Computed values

Task: estimate the PBE+D3(BJ) result for InGaSSe (space group P3m1) (+4.5% biaxial strain in the (0001) plane).
Answer: strain normal to the (0001) plane -3.013 %